First-principles data

With r2SCAN on HSE06 geometries, we obtain for As on Si's site next to Si on C's site in 4H-SiC [P63mc] (4H polytype, charge 0, spin 1/2, on the hexagonal site of C and the quasi-cubic site of Si, about Cs symmetry, nucleus: C with 4 Si at 1.89 Å, 3.56 Å from the atom with the most spin, mean of 2 alike) (remark: this charge is never the stable one; in a test radical the isotropic part was over 25% off the all-electron value) a carbon-13 contact hyperfine coupling of 26.7 MHz and a dipolar part of the ¹³C hyperfine interaction, (A∥ − A_iso)/2 of 0.19 MHz.